ωB97M-V/SMD//B3LYP-D4 run on first intermediate in the aqueous cleavage of the Si-Si bond of Si(NH2)3-SiH3 (a cluster model of silicon-rich nitride) by water, 3 further explicit waters, in pure water, associative path; at this point: adduct finished: Si–Si(leaving group) Wiberg bond index = 0.88, IAO atomic charge at the Si centre = 1.40 e, IAO charge on the leaving Si = 0.27 e, Wiberg bond order (WBO) of the new silicon–oxygen bond = 0.57
optB86b-vdW run on bilayer of α-In2Se3-type In2S3 (fourfold side up) on α-In2Se3-type In2S3 (fourfold side down) midway between AbBcA BaCcB and AbBcA CbAaC stacking, 1 GPa out-of-plane compression, bottom-to-top site notation, anions capitalized (remark: not checked against measurements; a layer's own planes slip at some shifts, so it may keep its form only by symmetry) finished: energy (enthalpy) relative to AbBcA BaCcB stacking = 33.87 meV per unit cell, interlayer distance between facing atomic planes = 2.874 Å
PBE0-D3(BJ)//ωB97X-D3(BJ) run on gas-phase oxidative addition Ir(Me-amd)(CO) + H2 → IrH2(Me-amd)(CO), Me-amd: N,N'-dimethylacetamidinate (remark: the same calculation in ωB97M-V missed its lab check on activation energies; a lower saddle may exist) finished: H(TS) − ΣH(isolated starting reactants) at 298 K for step 2 of 2 on the singlet path = -125.0 kJ mol⁻¹
optB88-vdW//rev-vdW-DF2 run on dissociation of adsorbed ZrI into adsorbed Zr and I on the Al-terminated (110) surface of D0₂₃-type ZrAl3 (remark: this method puts whole depositions too far uphill) finished: ΔE_r (each adsorbed species calculated separately) = 0.66 eV
r2SCAN+rVV10 run on Si(100)-(2×1), with one OH and one H on each dimer, and every OH on the same side of the row, reaction O-H* + O-Ta(NMe2)4* → (O)2Ta(NMe2)3* + HNMe2 (later ligand exchange; following O-H* + Ta(NMe2)5 → O-Ta(NMe2)4* + HNMe2; the grafted Ta is bonded to one O of the surface), 1.18 nm² cell (remark: this method missed its lab check on barriers; may be largely strain) finished: reaction barrier = 0.40 eV, reverse barrier from the adsorbed products = 0.92 eV, overall kinetic barrier (largest E_later − E_earlier over all pairs of states, counting desorption) = 0.56 eV
r²SCAN run on monoclinic hafnium(IV) oxide, La-Si pair (La_Hf–Si_Hf), charge state -1, C1 symmetry (remark: the structure may be metastable in r2SCAN) finished: average distance between the defect Si atom and 3 neighboring O atoms = 1.652 Å, total magnetic moment (spin contribution) = 0 Bohr magnetons
HSE06 on r2SCAN geometries run on amorphous Ga-Zn oxide (Ga:Zn = 1:2), O atom (bonded to 1 Ga and 2 Zn; 3.58 Å from the defect) at an O vacancy holding two H (charge +2; as one H on metal and a hydroxyl; the missing O was bonded to 4 Zn; nearest metals Zn at 1.8 Å, Zn at 1.9 Å, Zn at 2.1 Å, Zn at 2.4 Å and Zn at 3.4 Å) (remark: such values missed their lab check; a learned potential made the glass) finished: nuclear quadrupole coupling constant C_Q of ¹⁷O = 4.04 MHz
GGA-PBEsol run on individual Ta adatom on Mo(110) at +1.5% (tensile) in-plane biaxial strain (remark: the same calculation in r2SCAN+rVV10 missed its lab check on metal adatoms) finished: adsorption energy referenced to the isolated gas-phase atom (negative if bound) = -7.739 eV
r2SCAN + dilute-defect thermodynamics run on zirconium monosilicide [Cmcm], single additional Zr atom, kick-out configuration on an Si site (remark: not checked against measurements; may not be converged with the cell's size) finished: effective E_f of the defect in stoichiometric material at low T = 8.22 eV
HSE06 on r2SCAN geometries run on amorphous form of Ga2O3, O atom (bonded to 3 Ga; 3.78 Å from the defect) at interstitial H (charge +1; as a hydroxyl; nearest metals Ga at 2.3 Å, Ga at 2.6 Å, Ga at 2.7 Å, Ga at 2.7 Å and Ga at 2.9 Å) (remark: such values missed their lab check; a learned potential made the glass) finished: nuclear quadrupole coupling constant C_Q of ¹⁷O = 3.54 MHz
HSE run on an O vacancy holding two H in amorphous Ga-Zn oxide (Ga:Zn = 1:1) (remark: a learned potential made the glass; not checked against measurements) finished: site-to-site standard deviation of the lowest single-hop barrier from two metal-bound H atoms to one metal-bound H and a hydroxyl group in charge state 0 = 0.10 eV
ωB97X-D3(BJ) run on gaseous SbCl3(NHMe2)⁻, doublet, anion of: trichloro(dimethylamine)antimony finished: largest chlorine–antimony–nitrogen bond angle = 172 degrees
rev-vdW-DF2//r2SCAN+rVV10 run on LiF(100), ligand transfer F* + AlCl3 → Cl* + AlFCl2, which hands Cl to a top Li atom (originally bonded to 5 F), 1.18 nm² cell (remark: not checked against measurements) finished: pre-reaction adsorption energy, negative for a bound state = -1.60 eV, overall reaction energy, separated reactants to separated products = 0.12 eV, reaction energy before product desorption, relative to the separated reactants = -1.38 eV, product desorption energy = 1.50 eV
ωB97M-V//ωB97X-D3(BJ) run on the gas-phase protolysis Al(CH3CH(CH3)O)(CH3)I + HI → Al(CH3CH(CH3)O)I2 + CH4 (remark: this method missed its lab check on activation energies) finished: Δ‡H at 298 K (singlet PES, referenced to separated reactants) = 32.3 kJ mol⁻¹
optB86b-vdW run on two-layer ZrSSe on SnS2 heterostructure in the AbC AcB stacking, with Se-Zr-S sequence from the bottom in the top layer, registry given bottom first, anions in caps, strained to a shared lattice constant a (remark: not checked against measurements; sensitive to the choice of valence shells) finished: interlayer distance between facing atomic planes = 3.045 Å
LAK on r2SCAN geometries run on amorphous In-Ga-Zn oxide (In:Ga:Zn = 1:1:2), O atom (bonded to 2 In and 2 Zn at 1.90 to 2.29 Å), defect-free, quenched sample 8 (remark: such values missed their lab check; a learned potential made the glass) finished: nuclear quadrupole coupling constant C_Q of ¹⁷O = 1.97 MHz